Calculated properties

Formula; Space group; Case; Method; Electronic density of states near the Fermi level (within about 0.4 eV) [states/eV per atom]; Spin polarization near the Fermi level [%]; net magnetic moment of the simulation cell (spin only) [Bohr magnetons]; max. atomic spin moment ms [Bohr magnetons]
Ni5Cu3; R-3m, rhombohedral; neutral vacancy on the Ni sublattice (VNi) (site 2 of 3), cell size N_atoms = 32; DFT (PBEsol); 1.337; -36.07; 7.331; 0.443